Computed values

* NiAl (Pm-3m), P migration by the interstitial mechanism, under 1 bar of P2, as if the solution stayed dilute and no compound formed: r2SCAN+rVV10 + harmonic transition-state theory on rescaled r2SCAN geometries and vibrations (remark: not checked against measurements) log₁₀[Φ/(atoms m⁻¹ s⁻¹)] at 100 °C -28.2, log₁₀[Φ/(atoms m⁻¹ s⁻¹)] at 400 °C -7.7, log₁₀[Φ/(atoms m⁻¹ s⁻¹)] at 800 °C 1.7
* the gas-phase abstraction RuCl2(CO)3 + H → RuCl(CO)3 + HCl: transition-state theory with Eckart tunneling on CCSD(T)//ωB97X-D3(BJ) (remark: not checked against measurements; in ωB97M-V at 300 °C it's limited by collisions, so only an upper bound; overstated, as the saddle lies below the reactants; its basis overbinds saddles with such heavy atoms, so the barrier is probably too low) log₁₀ of the rate coefficient in cm³ molecule⁻¹ s⁻¹ at 100 °C in the high-pressure limit -8.7, log₁₀ of the rate coefficient in cm³ molecule⁻¹ s⁻¹ at 200 °C in the high-pressure limit -8.6, log₁₀ of the rate coefficient in cm³ molecule⁻¹ s⁻¹ at 300 °C in the high-pressure limit -8.6, log₁₀ of the rate coefficient in cm³ molecule⁻¹ s⁻¹ at 400 °C in the high-pressure limit -8.5